Computed values

Ba3ScFe2O9 in P-3m1, neutral Ba vacancy (site 2 of 2), 30-atom cell; HISS; net spin magnetisation per cell: 12 Bohr magnetons; largest local spin magnetic moment μ_spin: 3.145 Bohr magnetons
Ag1 F6 Ti1 in #2, neutral missing silver atom, supercell of 32 atoms; DFT (PBEsol); net spin magnetisation per cell: 1 Bohr magnetons; largest local spin magnetic moment μ_spin: 0.268 Bohr magnetons
zirconium germanate in #88, zinc atom occupying a zirconium lattice site, 1 out of 8; PBEsol+U; net spin magnetisation per cell: 1.997 Bohr magnetons; largest local spin magnetic moment μ_spin: 0.158 Bohr magnetons
Ag2 Cd1 Ge1 S4 in #121, manganese atom occupying a silver lattice site, 1 out of 8; DFT-LDA (remark: doubtful: the moment doesn't fit the electron count, so bands are partly filled on this k-mesh); net spin magnetisation per cell: 4.575 Bohr magnetons; largest local spin magnetic moment μ_spin: 4.476 Bohr magnetons
graphite (carbon) in #194, aluminum substitutional (site 1 of 2), 1 out of 48; mBJ (remark: doubtful: the moment doesn't fit the electron count, so bands are partly filled on this k-mesh); net spin magnetisation per cell: 1.381 Bohr magnetons; largest local spin magnetic moment μ_spin: 0.179 Bohr magnetons
orthorhombic MgGeN2 in Pna21, Mn substituting for Ge, 1 in 8; DFT (PBEsol); net spin magnetisation per cell: 2.999 Bohr magnetons; largest local spin magnetic moment μ_spin: 2.532 Bohr magnetons
Y3TaO7 in Cmcm, Mo substituting for Ta, 1 in 4; HLE16; net spin magnetisation per cell: 0.999 Bohr magnetons; largest local spin magnetic moment μ_spin: 1.012 Bohr magnetons
rock-salt InN in Fm-3m, V substituting for In, 1 in 16; r2SCAN+D3(BJ); net spin magnetisation per cell: 1.984 Bohr magnetons; largest local spin magnetic moment μ_spin: 1.831 Bohr magnetons
Pt4 Se8 Te2 Ti1 in #156, neutral missing tellurium atom (site 1 of 2), supercell of 45 atoms; HSE06+D3(BJ); net spin magnetisation per cell: 0.221 Bohr magnetons; largest local spin magnetic moment μ_spin: 0.087 Bohr magnetons
chalcopyrite magnesium silicon arsenide, platinum atom occupying a silicon lattice site, 1 out of 16; DFT (PBEsol) (remark: doubtful: the moment doesn't fit the electron count, so bands are partly filled on this k-mesh); net spin magnetisation per cell: 1.499 Bohr magnetons; largest local spin magnetic moment μ_spin: 0.283 Bohr magnetons
Na5NpO6 in C2/m, F substituting for O (site 1 of 2), 1 in 18; r2SCAN meta-GGA; net spin magnetisation per cell: 1 Bohr magnetons; largest local spin magnetic moment μ_spin: 0.974 Bohr magnetons
tetragonal tungstic oxide in #130, platinum atom occupying a tungsten lattice site, 1 out of 8; HSE06 hybrid DFT; net spin magnetisation per cell: 2 Bohr magnetons; largest local spin magnetic moment μ_spin: 0.916 Bohr magnetons
M'-type gadolinium tantalate, iridium atom occupying a tantalum lattice site, 1 out of 4; r2SCAN meta-GGA; net spin magnetisation per cell: 30 Bohr magnetons; largest local spin magnetic moment μ_spin: 6.762 Bohr magnetons
ordered Mg0.25Zn0.75O in #26, nitrogen atom occupying an oxygen lattice site (site 1 of 4), N doping level: 12.5%; DFT-LDA (remark: doubtful: the moment doesn't fit the electron count, so bands are partly filled on this k-mesh); net spin magnetisation per cell: 0.750 Bohr magnetons; largest local spin magnetic moment μ_spin: 0.541 Bohr magnetons
C6 Co1 Cs2 Li1 N6 in #225, neutral nitrogen-on-carbon antisite, supercell of 32 atoms; PBEsol+SOC; net spin magnetisation per cell: 1 Bohr magnetons; largest local spin magnetic moment μ_spin: 0.640 Bohr magnetons; maximum absolute site-resolved orbital moment m_orb: 0.038 Bohr magnetons
α-silver gallium oxide in #166, chromium atom occupying a gallium lattice site, Cr doping level: 25%; mBJ; net spin magnetisation per cell: 3 Bohr magnetons; largest local spin magnetic moment μ_spin: 2.764 Bohr magnetons